Computed values

- orthorhombic Ge3HfO8 (Immm, #71): DFT (PBEsol) hole mass (harmonic mean over directions) 1.521 m_e